Calculations on calcium tartrate (CaH4C4O6) in C222_1, No. 20 with r2SCAN yield a B/G ratio of 2.32, a longitudinal sound velocity v_L of 6.12 km s⁻¹, a sound velocity v_T (shear mode) of 3.20 km s⁻¹, an average acoustic velocity of 3.58 km s⁻¹, a Debye temperature T_D of 511 K and a κ_ph,min of 1.6 W m⁻¹ K⁻¹.